Computed values

With DFT (r2SCAN), we obtain for BiCl2I [P-1] an electronic permittivity by r2SCAN of 4.55. With DFT (r2SCAN), we obtain for Mg2Au3PaO6 [C2/m] an electronic permittivity by r2SCAN of 6.24.